Simulation summary

r2SCAN ΔSCF on r2SCAN+rVV10 geometries run on dried amorphous SiO₂ substrate with exposed, strained silicon sites and 1.4 × 10¹⁴ free OH groups per cm², C atom (bonded to 2 H and 2 C) of intact adsorbed Si(nPr)(OMe)3, areal coverage of 0.69 per square nanometer (remark: not checked against measurements; one small patch, and a learned potential made the glass; the surface is metastable, as it has a lower form) finished: core-level C 1s binding-energy shift (relative to C bonded to 2 H and 2 C in gaseous Si(nPr)(OMe)3) = 0.71 eV, initial-state part of the C 1s shift (relative to C bonded to 2 H and 2 C in gaseous Si(nPr)(OMe)3) = 1.38 eV, final-state (screening) part of the C 1s shift (relative to C bonded to 2 H and 2 C in gaseous Si(nPr)(OMe)3) = -0.67 eV
GGA-PBEsol run on tetragonal (P42/nmc) ZrO2 with Mg on 6.25% of the cation sites and compensating vacancies on 3.12% of the O sites, clamped to the polar phase's (111) plane at +2% biaxial strain, in its own lowest orientation, one quasi-random Zr30Mg2O62 cell (remark: the same calculation in r2SCAN+rVV10 missed its lab check; the tetragonal cell is distorted, and is tetragonal only on average) finished: mean static relative permittivity at constant strain = 32.0, clamped out-of-plane static dielectric constant, with the fourfold axis tilted about 55° from the normal = 26.5, lowest principal low-frequency permittivity at constant strain, electronic plus ionic = 22.4, middle eigenvalue of the static dielectric tensor at fixed strain = 33.0, largest principal static εr at constant strain = 40.5
HSE run on AlN (aluminum nitride), Al(N) defect, most favourable atomic arrangement for each defect charge (remark: it may have changed its form; not checked against measurements) finished: ε(+1/0) − E_VBM at +2% biaxial (001) strain = 3.294 eV
rev-vdW-DF2//r2SCAN+rVV10 run on β-Si₃N₄(0001) bearing 6.0 NH₂ groups and 6.0 NH groups per nm², reaction N-H* + N-Si(SiCl3)Cl2* → (N)2Si(SiCl3)Cl* + HCl (later ligand exchange; following N-H* + Si2Cl6 → N-Si(SiCl3)Cl2* + HCl; the grafted Si is bonded to one NH of the surface; SiCl3 = trichlorosilyl), 1.50 nm² slab cell (remark: not checked against measurements) finished: energy change of reaction to the separated products at the most favorable site identified = 0.83 eV
r2SCAN+rVV10 run on initially bare Si0.5Ge0.5(100), with buckled dimers (p(2×2)), after adsorbing 0.8 HF per nm², lateral cell area of 1.23 nm² (remark: from a provisional projection; one random arrangement of the alloy) finished: average H–Ge ICOHP of added H bonded to 1 Ge = -6.06 eV, ICOBI_avg (H–Ge) for added H with 1 H–Ge bonds = 0.93
PBEsol on r2SCAN+rVV10 geometries run on SrTiO₃ (perovskite, 4 f.u. cell, 1 Ba in place of Sr), (001) film at +2% biaxial strain, space group Pmm2, pseudocubic axes a ≤ b (remark: this method missed its lab check; functionals give different space groups; for one orientation of the dopants) finished: ε∞ along a = 5.65, ε∞ (E ∥ b) = 5.65, high-frequency relative permittivity parallel to the c axis = 6.13
GGA-PBEsol run on Ge (germanium), (Oᵢ–Oᵢ) defect complex, at the measured lattice, charge 0, Cs symmetry, local vibrational mode: the 2nd highest of 4, shared by the defect's O and O finished: harmonic mode frequency ω (64-site supercell, Brillouin zone sampled at one point) = 710 cm-1
LAK on r2SCAN geometries run on a-In-Ga-O (cation ratio In:Ga = 1:1), O atom (bonded to 2 In and 1 Ga at 1.83 to 2.17 Å), defect-free quenched configuration #3 (remark: such values missed their lab check; a learned potential made the glass) finished: ¹⁷O C_Q = 4.50 MHz
optB88-vdW//r2SCAN+rVV10 run on a-WO₃ surface (4.1 OH nm⁻²) representing the native oxide of tungsten, reaction O-H* + Hf(NMe2)4 → O-Hf(NMe2)3* + HNMe2 (Hf(NMe2)4 = tetrakis(dimethylamido)hafnium) at a full inhibitor layer of bis(dimethylamino)dimethylsilane (bound by SiMe2(NMe2)2 + 2 H* → SiC4H13N* + C2H7N; 2.0 per nm²), less one molecule per cell,, lateral cell area: 1.46 nm² (remark: not checked against measurements; from a constrained structure, not a true saddle; one patch of a glass that a learned potential made; the true top may be higher) finished: transition-state energy relative to the separated reactants = -0.23 eV, activation barrier from the adsorbed state = 0.98 eV, shift of the transition-state energy by the inhibitor, inhibited less uninhibited surface, each at its best site = 1.23 eV
r2SCAN with semicore states run on amorphous In-Zn oxide (In:Zn = 1:1), O atom (bonded to 1 In and 3 Zn at 1.93 to 2.13 Å), defect-free, quenched sample 2 (remark: such values missed their lab check; a learned potential made the glass) finished: ¹⁷O C_Q = -1.10 MHz
optB88-vdW//r2SCAN+rVV10 run on clean Cu(100) surface, inhibitor layer of aniline (bound by aniline → C6H6N* + ½ H2), lateral cell area: 1.01 nm² (remark: r2SCAN+rVV10 missed its lab check on layers' densities and losses) finished: saturation uptake per unit area, until sites run out or further molecules gain over 0.6 eV less than the first = 3.9 molecules per nm²
HSE06 on r2SCAN+rVV10 geometries run on halite-type Ga₀.₇₅Sc₀.₂₅N with gadolinium replacing 4.17% of the host cations, cell and ions relaxed to zero stress, single Ga₃₄Sc₁₂Gd₂N₄₈ SQS cell (remark: the same calculation in r2SCAN+rVV10 missed its lab check) finished: relative energy with respect to the wurtzite phase = 522.9 meV per formula unit
r²SCAN run on Al (aluminum) (Fm3̄m), Mn_Al at the unstable stacking fault along the 1/6[112̄] slip path on (111) finished: dNN(Mn), site closest to fault plane = 2.731 Å, shortest bond length of Mn in the bulk-like region away from the fault = 2.779 Å, relaxation volume far from the fault = -3.9 Å3
rev-vdW-DF2 run on Al(CH₃)₂F(ads) → Al(CH₃)F(ads) + CH₃(ads) on γ-TiAl(110) with Al termination (remark: this method missed its lab check) finished: Ea from the adsorbed reactant = 0.06 eV, saddle-point energy with respect to the gaseous reactant = -1.33 eV
rev-vdW-DF2 run on the reaction CH3OH* → CH3O* + H* on Ru/Si-terminated CsCl-type RuSi(110) (remark: this method missed its lab check) finished: Ea from the adsorbed reactant = 0.69 eV, saddle-point energy with respect to the gaseous reactant = 0.10 eV
ωB97M(2)//PBE0-D3(BJ) run on gaseous Fe(dmp)3, dmp: 3-dimethylaminopropyl (remark: a ground state's spin is unsure) finished: energy of the sextet relative to the quartet = 60.3 kJ/mol, energy of the doublet relative to the quartet = -11.5 kJ/mol